Calculated properties

| compound | symmetry | case | theory | remark | result |
|---|---|---|---|---|---|
| aluminium | - | (110) surface slab, ≈7 Å thick, Al → Ag substitution at the outermost Al sites | PBEsol | - | average nearest-neighbor distance 2.690 Å; vertical height h between the lowest and highest atoms 5.365 Å; minimum distance d_min from a substitution site to any atom in the rest of the slab 2.682 Å |
| molybdenum mononitride | P6_3/mmc, no. 194 | (10-10) surface, 9.8-Å-thick slab | PBEsol | - | average nearest-neighbor distance 2.109 Å; extent of the slab's atomic coordinates along the surface normal 8.727 Å; min. internuclear distance 2.076 Å |
| ZrTiCoSi2 | I-4m2, no. 119 | (100) surface, 3.8-Å-thick slab | PBEsol | - | average nearest-neighbor distance 2.410 Å; extent of the slab's atomic coordinates along the surface normal 3.252 Å; min. internuclear distance 2.286 Å |
| half-Heusler ScPdSb | F-43m, no. 216 | (110) surface, 6.7-Å-thick slab | PBEsol | - | average nearest-neighbor distance 2.661 Å; extent of the slab's atomic coordinates along the surface normal 4.755 Å; min. internuclear distance 2.582 Å |
| Nb2S5 | Pmmn | sheet, 1 layer | r²SCAN+D3(BJ) | - | average nearest-neighbor distance 2.256 Å; vertical height h between the lowest and highest atoms 5.305 Å; cell length a 4.527 Å; b lattice parameter 14.48 Å |
| MgSn2O3 | Cmc21 | sheet, 2 layers | PBE+D3(BJ) | - | average nearest-neighbor distance 2.067 Å; vertical height h between the lowest and highest atoms 18.00 Å; mean layer spacing 10.45 Å |
| Fe2SbAsS2 | Pc, no. 7 | (010) surface, 17.4-Å-thick slab | PBE | doubtful | average nearest-neighbor distance 2.269 Å; extent of the slab's atomic coordinates along the surface normal 16.42 Å; min. internuclear distance 2.110 Å |
| HfTa3 | Cmmm, no. 65 | (010) surface, 4.7-Å-thick slab | PBEsol | - | average nearest-neighbor distance 2.736 Å; extent of the slab's atomic coordinates along the surface normal 2.423 Å; min. internuclear distance 2.656 Å |
| Ni2TlS2 | - | (101) surface slab, ≈7 Å thick, S → O substitution at the outermost S sites | PBEsol | - | average nearest-neighbor distance 2.122 Å; vertical height h between the lowest and highest atoms 5.693 Å; minimum distance d_min from a substitution site to any atom in the rest of the slab 1.874 Å |
| wurtzite aluminium arsenide | P6_3mc, no. 186 | (11-20) surface, 6.0-Å-thick slab | PBEsol | - | average nearest-neighbor distance 2.434 Å; extent of the slab's atomic coordinates along the surface normal 4.440 Å; min. internuclear distance 2.410 Å |
| alpha-ditantalum carbide | P-3m1, no. 164 | (10-10) surface, 13.4-Å-thick slab | r2SCAN | - | average nearest-neighbor distance 2.162 Å; extent of the slab's atomic coordinates along the surface normal 12.14 Å; min. internuclear distance 2.099 Å |
| platinum dibismuthide | P31m, no. 157 | (10-10) surface, 11.6-Å-thick slab | PBE | - | average nearest-neighbor distance 2.761 Å; extent of the slab's atomic coordinates along the surface normal 10.86 Å; min. internuclear distance 2.735 Å |
| RbKBrI | P4/mmm, no. 123 | (110) surface, 7.1-Å-thick slab | PBE | - | average nearest-neighbor distance 3.482 Å; extent of the slab's atomic coordinates along the surface normal 3.791 Å; min. internuclear distance 3.418 Å |
| rock-salt TiN | Fm-3m | (001) surface, 8.4 Å film | PBEsol | - | average nearest-neighbor distance 2.034 Å; extent of the slab's atomic coordinates along the surface normal 6.410 Å; min. internuclear distance 1.966 Å |
| aluminum(III) oxide | R-3, no. 148 | (11-20) surface, 7.2-Å-thick slab | PBEsol | - | average nearest-neighbor distance 1.817 Å; extent of the slab's atomic coordinates along the surface normal 6.696 Å; min. internuclear distance 1.726 Å |
| NaCl-type sodium bromide | - | (001) surface, 9.1-Å-thick slab | PBE | - | average nearest-neighbor distance 2.976 Å; extent of the slab's atomic coordinates along the surface normal 6.138 Å; min. internuclear distance 2.939 Å |
| β-GaAlO3 | - | (001) surface, 5.5-Å-thick slab | LDA | - | average nearest-neighbor distance 1.894 Å; extent of the slab's atomic coordinates along the surface normal 4.010 Å; min. internuclear distance 1.870 Å |
| In2AsSb | Pmn2_1, no. 31 | (100) surface, 4.5-Å-thick slab | PBE | - | average nearest-neighbor distance 2.688 Å; extent of the slab's atomic coordinates along the surface normal 3.112 Å; min. internuclear distance 2.630 Å |
| MoCrAl | I4mm | (110) surface, 10.8 Å film | PBEsol | doubtful | average nearest-neighbor distance 2.470 Å; extent of the slab's atomic coordinates along the surface normal 9.006 Å; min. internuclear distance 2.365 Å |
| TiNbRu2 | P4/mmm, no. 123 | (110) surface, 4.3-Å-thick slab | PBEsol | - | average nearest-neighbor distance 2.545 Å; extent of the slab's atomic coordinates along the surface normal 2.226 Å; min. internuclear distance 2.536 Å |
| CuSe | Pmmn | sheet, 1 layer | PBE+D3(BJ) | - | average nearest-neighbor distance 2.414 Å; vertical height h between the lowest and highest atoms 3.727 Å; cell length a 2.806 Å; b lattice parameter 3.900 Å |
| PtGeO3 | Cc, no. 9 | (010) surface, 17.6-Å-thick slab | PBEsol | - | average nearest-neighbor distance 1.900 Å; extent of the slab's atomic coordinates along the surface normal 16.26 Å; min. internuclear distance 1.817 Å |
| AlIn2Ga3As6 | P31m | (10-10) surface, 18.4 Å film | PBEsol | - | average nearest-neighbor distance 2.478 Å; extent of the slab's atomic coordinates along the surface normal 16.88 Å; min. internuclear distance 2.425 Å |
| zinc metasilicate | C2/m, no. 12 | (100) surface, 17.8-Å-thick slab | PBE | - | average nearest-neighbor distance 1.810 Å; extent of the slab's atomic coordinates along the surface normal 17.10 Å; min. internuclear distance 1.658 Å |